Computed values

Task: estimate the RPBE//rev-vdW-DF2 result for the reaction Rh(acac)3(g) + 3/2 H2(g) → Rh(s) + 3 CH3CCH(g) + 3 CH2CO(g) + 3 H2O(g) (acac: acetylacetonate) (remark: this method missed its lab check, putting depositions too far uphill).
Answer: electronic reaction energy ΔE_r 7.10 eV, ΔG_rxn (200 °C, each gas at 1 bar) 1.01 eV, ΔG_rxn (300 °C, each gas at 1 bar) -0.17 eV and ΔG_rxn (400 °C, each gas at 1 bar) -1.32 eV

Q: What does rev-vdW-DF2 give for the reaction MoH2(EtCp)2(g) + 4 CH3CH2OH(g) → Mo(s) + 4 CH3CHO(g) + 7 C2H4(g) (remark: this method missed its lab check, putting depositions too far uphill)?
A: The electronic reaction energy ΔE_r is 6.04 eV, the ΔG_rxn (200 °C, each gas at 1 bar) is 0.44 eV, the ΔG_rxn (300 °C, each gas at 1 bar) is -0.60 eV and the ΔG_rxn (400 °C, each gas at 1 bar) is -1.62 eV.

Task: estimate the optB88-vdW//rev-vdW-DF2 result for the reaction Ir(C2H4)2Cp(g) + 41/4 O2(g) → Ir(s) + 9 CO2(g) + 4 H2(g) + 5/2 H2O(g) (remark: this method missed its lab check, putting depositions too far uphill).
Answer: electronic reaction energy ΔE_r -42.80 eV, ΔG_rxn (200 °C, each gas at 1 bar) -45.41 eV, ΔG_rxn (300 °C, each gas at 1 bar) -45.87 eV and ΔG_rxn (400 °C, each gas at 1 bar) -46.34 eV

Q: What does r2SCAN+rVV10//rev-vdW-DF2 give for the reaction Ru(C6H6)(chd)(g) + 24 O3(g) → Ru(s) + 12 CO2(g) + 7 H2(g) + 24 O2(g) (chd: 1,3-cyclohexadiene) (remark: this method missed its lab check, putting depositions too far uphill)?
A: The electronic reaction energy ΔE_r is -90.46 eV, the ΔG_rxn (200 °C, each gas at 1 bar) is -103.04 eV, the ΔG_rxn (300 °C, each gas at 1 bar) is -105.50 eV and the ΔG_rxn (400 °C, each gas at 1 bar) is -107.93 eV.

Task: estimate the optB88-vdW//rev-vdW-DF2 result for the reaction Ti(CH3)Cl3(g) + 5/2 [AlI3]2(g) + 13/2 H2(g) → Al3Ti(s) + AlCl3(g) + Al(CH3)I2(g) + 13 HI(g) (remark: this method missed its lab check, putting depositions too far uphill).
Answer: electronic reaction energy ΔE_r 14.12 eV, ΔG_rxn (200 °C, each gas at 1 bar) 10.08 eV, ΔG_rxn (300 °C, each gas at 1 bar) 9.33 eV and ΔG_rxn (400 °C, each gas at 1 bar) 8.60 eV

Task: estimate the rev-vdW-DF2 result for the reaction Pt(CH3)3Cp(g) + 5/2 SiH2Cl2(g) → PtSi(s) + CpH(g) + 3/2 SiCl2(g) + 3/2 C2H4(g) + 5/2 H2(g) + 2 HCl(g) (remark: this method missed its lab check, putting depositions too far uphill).
Answer: electronic reaction energy ΔE_r 2.36 eV, ΔG_rxn (200 °C, each gas at 1 bar) -1.14 eV, ΔG_rxn (300 °C, each gas at 1 bar) -1.77 eV and ΔG_rxn (400 °C, each gas at 1 bar) -2.41 eV

Q: What does rev-vdW-DF2 give for the reaction TaCl5(g) + 3/2 Si3H8(g) → TaSi2(s) + 5/2 SiCl2(g) + 6 H2(g) (remark: this method missed its lab check, putting depositions too far uphill)?
A: The electronic reaction energy ΔE_r is 1.43 eV, the ΔG_rxn (200 °C, each gas at 1 bar) is -2.19 eV, the ΔG_rxn (300 °C, each gas at 1 bar) is -2.86 eV and the ΔG_rxn (400 °C, each gas at 1 bar) is -3.54 eV.

Q: What does RPBE//rev-vdW-DF2 give for the reaction Ni(dmap)2(g) + 2 SiH4(g) → NiSi2(s) + 2 CH3CHCHN(CH3)CH3(g) + 3 H2(g) + 2 H2O(g) (dmap: 1-dimethylamino-2-propoxide) (remark: this method missed its lab check, putting depositions too far uphill)?
A: The electronic reaction energy ΔE_r is -1.97 eV, the ΔG_rxn (200 °C, each gas at 1 bar) is -5.14 eV, the ΔG_rxn (300 °C, each gas at 1 bar) is -5.77 eV and the ΔG_rxn (400 °C, each gas at 1 bar) is -6.41 eV.

Q: What does rev-vdW-DF2 give for the reaction 2 NiAl(s) + Al(C2H5)3(g) → Ni2Al3(s) + 9/4 C(s) + 15/4 CH4(g) (remark: this method missed its lab check, putting depositions too far uphill)?
A: The electronic reaction energy ΔE_r is -2.68 eV, the ΔG_rxn (200 °C, each gas at 1 bar) is -4.12 eV, the ΔG_rxn (300 °C, each gas at 1 bar) is -4.39 eV and the ΔG_rxn (400 °C, each gas at 1 bar) is -4.65 eV.

Q: What does RPBE//rev-vdW-DF2 give for the reaction Co(acac)2(g) + 2 SiH4(g) → CoSi2(s) + 3 C2H2(g) + 4 CO(g) + 8 H2(g) (acac: acetylacetonate) (remark: this method missed its lab check, putting depositions too far uphill)?
A: The electronic reaction energy ΔE_r is 10.17 eV, the ΔG_rxn (200 °C, each gas at 1 bar) is 0.70 eV, the ΔG_rxn (300 °C, each gas at 1 bar) is -0.96 eV and the ΔG_rxn (400 °C, each gas at 1 bar) is -2.63 eV.

Q: What does RPBE//rev-vdW-DF2 give for the reaction 2 Ir(CH2CHCH2)(CO)3(g) + 9 AlH(CH3)2(g) → Ir2Al9(s) + 12 C2H2(g) + 6 CO(g) + 49/2 H2(g) (remark: this method missed its lab check, putting depositions too far uphill)?
A: The electronic reaction energy ΔE_r is 28.93 eV, the ΔG_rxn (200 °C, each gas at 1 bar) is 7.67 eV, the ΔG_rxn (300 °C, each gas at 1 bar) is 4.10 eV and the ΔG_rxn (400 °C, each gas at 1 bar) is 0.50 eV.

Task: estimate the rev-vdW-DF2 result for the reaction Co(iPr-dad)2(g) + Al(CH3)3(g) → CoAl(s) + 5 CH3CCH(g) + 4 HCN(g) + 17/2 H2(g) (iPr-dad: 1,4-diisopropyl-1,4-diazabutadiene) (remark: this method missed its lab check, putting depositions too far uphill).
Answer: electronic reaction energy ΔE_r 17.77 eV, ΔG_rxn (200 °C, each gas at 1 bar) 4.64 eV, ΔG_rxn (300 °C, each gas at 1 bar) 2.40 eV and ΔG_rxn (400 °C, each gas at 1 bar) 0.16 eV

Task: estimate the optB88-vdW//rev-vdW-DF2 result for the reaction Ti(CH3)Cl3(g) + 2 SiCl4(g) + 6 H2(g) → TiSi2(s) + CH4(g) + 11 HCl(g) (remark: this method missed its lab check, putting depositions too far uphill).
Answer: electronic reaction energy ΔE_r 8.00 eV, ΔG_rxn (200 °C, each gas at 1 bar) 5.97 eV, ΔG_rxn (300 °C, each gas at 1 bar) 5.52 eV and ΔG_rxn (400 °C, each gas at 1 bar) 5.09 eV

Task: estimate the RPBE//rev-vdW-DF2 result for MoCl4(g) + 4 SiH3N(CH3)2(g) → MoSi2(s) + 4 HN(CH3)2(g) + 2 SiCl2(g) + 4 H2(g) (remark: this method missed its lab check, putting depositions too far uphill).
Answer: electronic reaction energy ΔE_r -0.63 eV, ΔG_rxn (200 °C, each gas at 1 bar) -3.37 eV, ΔG_rxn (300 °C, each gas at 1 bar) -3.94 eV and ΔG_rxn (400 °C, each gas at 1 bar) -4.51 eV

Q: What does rev-vdW-DF2 give for the reaction 23 Mo(s) + Mo(N(CH3)2)4(g) → 8 Mo2C(s) + 4 Mo2N(s) + 12 H2(g) (remark: this method missed its lab check, putting depositions too far uphill)?
A: The electronic reaction energy ΔE_r is -6.61 eV, the ΔG_rxn (200 °C, each gas at 1 bar) is -15.47 eV, the ΔG_rxn (300 °C, each gas at 1 bar) is -16.73 eV and the ΔG_rxn (400 °C, each gas at 1 bar) is -18.03 eV.

Task: estimate the r2SCAN+rVV10//rev-vdW-DF2 result for the reaction IrH(PF3)4(g) + AlH(CH3)2(g) → IrAl(s) + 4 PF3(g) + 2 CH4(g) (remark: this method missed its lab check, putting depositions too far uphill).
Answer: electronic reaction energy ΔE_r -0.95 eV, ΔG_rxn (200 °C, each gas at 1 bar) -3.60 eV, ΔG_rxn (300 °C, each gas at 1 bar) -4.14 eV and ΔG_rxn (400 °C, each gas at 1 bar) -4.65 eV

Task: estimate the r2SCAN+rVV10//rev-vdW-DF2 result for the reaction Mo(s) + MoO2Cl2(g) → MoCl2(s) + MoO2(s) (remark: this method missed its lab check, putting depositions too far uphill).
Answer: electronic reaction energy ΔE_r -2.87 eV, ΔG_rxn (200 °C, each gas at 1 bar) -1.68 eV, ΔG_rxn (300 °C, each gas at 1 bar) -1.44 eV and ΔG_rxn (400 °C, each gas at 1 bar) -1.21 eV

Task: estimate the rev-vdW-DF2 result for the reaction Ru(chd)(CO)3(g) + 6 Al(C2H5)3(g) → RuAl6(s) + C6H6(g) + 9 C2H4(g) + 9 C2H6(g) + 3 CO(g) + H2(g) (chd: 1,3-cyclohexadiene) (remark: this method missed its lab check, putting depositions too far uphill).
Answer: electronic reaction energy ΔE_r 1.56 eV, ΔG_rxn (200 °C, each gas at 1 bar) -8.79 eV, ΔG_rxn (300 °C, each gas at 1 bar) -10.76 eV and ΔG_rxn (400 °C, each gas at 1 bar) -12.69 eV

Task: estimate the optB88-vdW//rev-vdW-DF2 result for the reaction Ti(CH3CH(CH3)O)4(g) + 1/2 [AlCl3]2(g) + 7/2 H2(g) → TiAl(s) + 4 CH3CH(CH3)OH(g) + 3 HCl(g) (remark: this method missed its lab check, putting depositions too far uphill).
Answer: electronic reaction energy ΔE_r 7.78 eV, ΔG_rxn (200 °C, each gas at 1 bar) 6.36 eV, ΔG_rxn (300 °C, each gas at 1 bar) 6.01 eV and ΔG_rxn (400 °C, each gas at 1 bar) 5.67 eV

Q: What does rev-vdW-DF2 give for the reaction 6 AlH3(N(CH3)3)(g) + 4 Ti(CH3)Cl3(g) → TiAl2(s) + 3 TiCl4(g) + 4 AlH2(CH3)(g) + 6 N(CH3)3(g) + 5 H2(g) (remark: this method missed its lab check, putting depositions too far uphill)?
A: The electronic reaction energy ΔE_r is 2.46 eV, the ΔG_rxn (200 °C, each gas at 1 bar) is -3.01 eV, the ΔG_rxn (300 °C, each gas at 1 bar) is -4.05 eV and the ΔG_rxn (400 °C, each gas at 1 bar) is -5.08 eV.

Task: estimate the optB88-vdW//rev-vdW-DF2 result for the reaction 57/4 Mo3Si(s) + MoH2Cp2(g) → 19/4 Mo5Si3(s) + 10 Mo2C(s) + 6 H2(g) (remark: this method missed its lab check, putting depositions too far uphill).
Answer: electronic reaction energy ΔE_r -3.90 eV, ΔG_rxn (200 °C, each gas at 1 bar) -8.15 eV, ΔG_rxn (300 °C, each gas at 1 bar) -8.76 eV and ΔG_rxn (400 °C, each gas at 1 bar) -9.39 eV

Q: What does r2SCAN+rVV10//rev-vdW-DF2 give for the reaction 3/2 NiAl(s) + Ni(CH2CHCH2)Cp(g) → 1/2 Ni5Al3(s) + 11/2 C(s) + 5/2 CH4(g) (remark: this method missed its lab check, putting depositions too far uphill)?
A: The electronic reaction energy ΔE_r is -4.73 eV, the ΔG_rxn (200 °C, each gas at 1 bar) is -5.43 eV, the ΔG_rxn (300 °C, each gas at 1 bar) is -5.56 eV and the ΔG_rxn (400 °C, each gas at 1 bar) is -5.68 eV.

Q: What does optB88-vdW//rev-vdW-DF2 give for the reaction 5 Al(C2H5)3(g) + TaBr5(g) → Ta(s) + 5 Al(C2H5)2Br(g) + 5/2 C2H4(g) + 5/2 C2H6(g) (remark: this method missed its lab check, putting depositions too far uphill)?
A: The electronic reaction energy ΔE_r is -1.62 eV, the ΔG_rxn (200 °C, each gas at 1 bar) is -4.25 eV, the ΔG_rxn (300 °C, each gas at 1 bar) is -4.78 eV and the ΔG_rxn (400 °C, each gas at 1 bar) is -5.29 eV.

Q: What does optB88-vdW//rev-vdW-DF2 give for the reaction Co(iPr-dad)2(g) + 3/2 Si2Cl6(g) → CoSi(s) + 2 SiCl2(g) + 2 CH3CN(g) + 3/2 C2H4(g) + 9/2 C2H2(g) + 5 HCl(g) + 2 NH3(g) (iPr-dad: 1,4-diisopropyl-1,4-diazabutadiene) (remark: this method missed its lab check, putting depositions too far uphill)?
A: The electronic reaction energy ΔE_r is 20.09 eV, the ΔG_rxn (200 °C, each gas at 1 bar) is 7.60 eV, the ΔG_rxn (300 °C, each gas at 1 bar) is 5.31 eV and the ΔG_rxn (400 °C, each gas at 1 bar) is 3.02 eV.